Computed values

* K2VBr6, (111) slab, around 12 Å in thickness, indices relative to the ordered structure's axes: r2SCAN electron work function 5.92 eV
* half-Heusler MgPdSb(110) slab, 15.5 Å thick: rMGGAC (remark: doubtful) density of electronic states g(E) within roughly 0.2 eV on either side of the Fermi level 0.408 states/eV per atom
* MnNi3Se6 [R-3]: PBEsol theoretical density 6.993 g/cm³, mean nearest-neighbour (NN) spacing 2.383 Å, length of lattice vector a 6.170 Å, unit-cell parameter c 15.23 Å, Ni–neighbour distance averaged over the 6 closest atoms 2.411 Å, Mn–neighbour distance averaged over the 6 closest atoms 2.424 Å
* Sb4SSe3Te2 [Cm], neutral antimony-site vacancy (V(Sb)) (site 3 of 4), 30-atom host supercell, chemical potentials taken from the elemental phases: LDA (remark: doubtful: it includes the strain energy of another functional's geometry) E_f 2.58 eV
* Mg2Cd3HgTe6 [P-4m2], neutral Cd-on-Te antisite (site 2 of 3), 24-atom cell, from the pure elements: PET-OMat-S (machine-learned potential) E_f 3.19 eV
* Mo2SSe3 [Pmm2], neutral selenium-site vacancy (V(Se)) (site 3 of 3), 48 atoms per supercell: HSE06 calculated largest energy gap near the Fermi level 1.193 eV, calculated energy gap between occupied and unoccupied states 1.193 eV
* ZrTiSe4 [P2/m], selenium-site antimony (Sb(Se)) (next to 2 Ti and 1 Zr), 1 out of 16: r²SCAN+SOC density of electronic states g(E) within roughly 0.4 eV on either side of the Fermi level 0.261 states/eV per atom
* Pb2TaRuO6(11-20) slab [R-3], 11.3 Å thick: SevenNet-l3i5 (machine-learned potential) surface energy 0.84 J/m^2
* Ta3NbB4 [Pm-3m]: PBEsol density of electronic states g(E) within roughly 0.4 eV on either side of the Fermi level 0.205 states/eV per atom, modulus of rigidity (Hill average) 172.3 GPa, polycrystalline Young's modulus (Hill) 424.7 GPa, E_mix (ref. TaB and NbB, both Fm-3m) -1.325 meV per atom, VRH Poisson's ratio 0.232, polycrystalline longitudinal sound velocity 6.458 km/s
* YCuSi [P4/nmm], neutral silicon-site vacancy (V(Si)), 24 atoms per supercell: r²SCAN+SOC density of electronic states g(E) within roughly 0.4 eV on either side of the Fermi level 0.442 states/eV per atom
* In6GaAsP2Sb4 [Cm]: r2SCAN As–neighbour distance averaged over the 4 closest atoms 2.625 Å, P–neighbour distance averaged over the 4 closest atoms 2.584 Å
* MnGe2(101) slab [I4/mcm], 13.2 Å thick: PBEsol surface energy 1.29 J/m^2
* Zn2Cd2SSeTe2 [Amm2]: PBEsol volume 27.1 Å3/atom
* Si3C [P-3m1], silicon-site arsenic (As(Si)) (next to 1 C), 16.7% As doping: GFN1-xTB (tight binding) (remark: doubtful: it relaxed to a cell whose proportions differ from the given one's by over 8%) density of electronic states g(E) within roughly 0.4 eV on either side of the Fermi level 0.396 states/eV per atom
* MgZrN2 [I41/amd]: HSE06 volume 11.3 Å3/atom
* Te2O3ClF [P1]: HSE06+D3 nearest-neighbor distance averaged over Cl atoms 2.459 Å
* CrIr2Rh [I-4m2]: HSE06 calculated band gap 0.00 eV
* LaCN2F [Cmcm], Ti substituting for La, 1 in 6: HSE06 length of lattice vector a 3.698 Å, unit-cell edge length b 9.041 Å, unit-cell parameter c 7.677 Å, average of the 9 shortest interatomic distances from the doping site 2.402 Å, relative variation of the volume per atom -3.201 %
* Zr3TiAs4 [P3m1], neutral arsenic-site vacancy (V(As)) (site 2 of 4), 32 atoms per supercell: r²SCAN+D3(BJ) density of electronic states g(E) within roughly 0.4 eV on either side of the Fermi level 0.455 states/eV per atom
* Zn8S3Te5 [Pm], neutral zinc-site vacancy (V(Zn)) (site 8 of 8), 32-atom host supercell, chemical potentials taken from the elemental phases: MACE-MPA-0+D3(BJ) (machine-learned potential) E_f 1.80 eV
* MnIr2Co [P4/mmm], neutral Mn vacancy, 32-atom cell, from the pure elements: r2SCAN E_f 2.99 eV
* AgBi2F8 [C2/m]: SevenNet-0 (machine-learned potential) (remark: without LO-TO splitting) highest Γ-point phonon frequency 326 1/cm
* Re3Ru [Imm2]: SevenNet-0 (machine-learned potential) formation energy -0.07 eV per atom
* ZrTiAs2(11-20) slab [R3m], 7.3 Å thick: MS-B86bl (remark: doubtful: it includes the strain energy of another functional's geometry) surface energy 1.35 J/m^2